Computed values

At the r2SCAN level, TiNbS6 in Pm shows a D_calc of 3.54 g/cc, a ΔE vs. competing phases of 14 meV/atom, a cohesive energy E_c of 4.63 eV/atom and an electronic density of states at the Fermi level N(E_F) of 0.16 per eV per atom.
At the r2SCAN level, Ca2CuH3 in Immm shows a D_calc of 2.90 g/cc, a ΔE vs. competing phases of 165 meV/atom, a cohesive energy E_c of 2.88 eV/atom and an electronic density of states at the Fermi level N(E_F) of 0.22 per eV per atom.
At the r2SCAN level, CsNa(N3)2 in R-3m shows a D_calc of 2.50 g/cc, a ΔE vs. competing phases of 64 meV/atom and a cohesive energy E_c of 3.91 eV/atom.
According to r2SCAN, KVMoO6 in P-1 has a D_calc of 3.58 g/cc, a ΔE vs. competing phases of 14 meV/atom and a cohesive energy E_c of 5.47 eV/atom.
According to r2SCAN+rVV10, SrMg2N2 in P63/mmc has a D_calc of 3.85 g/cc, a ΔE vs. competing phases of 21 meV/atom and a cohesive energy E_c of 3.94 eV/atom.
According to r2SCAN+rVV10, KLiO2 in P63/mmc has a D_calc of 2.59 g/cc, a ΔE vs. competing phases of 77 meV/atom and a cohesive energy E_c of 3.42 eV/atom.
At the r2SCAN+rVV10 level, MgAl2Se4 in R-3m shows a D_calc of 3.91 g/cc, a ΔE vs. competing phases of 21 meV/atom and a cohesive energy E_c of 4.00 eV/atom.
According to r2SCAN, AgAlSnSe4 in I-4 has a D_calc of 4.94 g/cc, a ΔE vs. competing phases of 7 meV/atom and a cohesive energy E_c of 3.43 eV/atom.
According to r2SCAN, Na4LuO2F3 in R-3m has a D_calc of 4.70 g/cc, a ΔE vs. competing phases of 2 meV/atom and a cohesive energy E_c of 4.69 eV/atom.
According to r2SCAN, Hg2GeSe2S2 in P21 has a D_calc of 6.44 g/cc, a ΔE vs. competing phases of 27 meV/atom and a cohesive energy E_c of 2.55 eV/atom.
According to r2SCAN, Na5TiN3 in P-62m has a D_calc of 2.35 g/cc, a ΔE vs. competing phases of 377 meV/atom, a cohesive energy E_c of 2.86 eV/atom and an electronic density of states at the Fermi level N(E_F) of 0.27 per eV per atom.
At the r2SCAN+rVV10 level, Ba7PbCl16 in Pmmm shows a D_calc of 3.79 g/cc, a ΔE vs. competing phases of 21 meV/atom and a cohesive energy E_c of 4.47 eV/atom.
According to r2SCAN, Y2In5Ge in Pmmm has a D_calc of 7.18 g/cc, a ΔE vs. competing phases of 25 meV/atom and an electronic density of states at the Fermi level N(E_F) of 0.44 per eV per atom.
At the r2SCAN level, ZrGaAlSi in I4/mmm shows a D_calc of 5.42 g/cc and an electronic density of states at the Fermi level N(E_F) of 0.489 per eV per atom.
According to r2SCAN, Nb2Zn3Ga3 in R-3m has a D_calc of 8.13 g/cc, a cohesive energy E_c of 3.51 eV/atom and an electronic density of states at the Fermi level N(E_F) of 0.294 per eV per atom.
At the optB86b-vdW level, MgGaI3 in R-3 shows a D_calc of 4.38 g/cc and a ΔE vs. competing phases of 43 meV/atom.
According to r2SCAN, Li3PdTl2 in P4/mmm has a D_calc of 8.36 g/cc, a cohesive energy E_c of 2.47 eV/atom and an electronic density of states at the Fermi level N(E_F) of 0.30 per eV per atom.
At the r2SCAN level, RbHClF in Cm shows a D_calc of 2.49 g/cc.
According to r2SCAN+rVV10, (NO2F)(ClF5) in Cm has a D_calc of 2.45 g/cc, a ΔE vs. competing phases of 4 meV/atom and a cohesive energy E_c of 2.35 eV/atom.
At the r2SCAN level, CsGa3 in I-4m2 shows a D_calc of 5.46 g/cc, a ΔE vs. competing phases of -39 meV/atom and a cohesive energy E_c of 2.53 eV/atom.
According to r2SCAN+rVV10, Na3PO2S2 in Pca21 has a D_calc of 2.32 g/cc and a cohesive energy E_c of 4.10 eV/atom.
Experiment gives CuSCN (phase not stated) a density of 2843 kg/m³ (298 K). According to r2SCAN, rhombohedral beta-CuSCN has a D_calc of 2.98 g/cc, a ΔE vs. competing phases of 286 meV/atom and a cohesive energy E_c of 4.68 eV/atom.
At the r2SCAN+rVV10 level, LaPdSb2 in P4/nmm shows a D_calc of 7.91 g/cc, a ΔE vs. competing phases of 7 meV/atom, a cohesive energy E_c of 4.53 eV/atom and an electronic density of states at the Fermi level N(E_F) of 0.70 per eV per atom.
According to r2SCAN+rVV10, RbNi2Se3 in R-3m has a D_calc of 5.20 g/cc, a ΔE vs. competing phases of 10 meV/atom and a cohesive energy E_c of 3.76 eV/atom.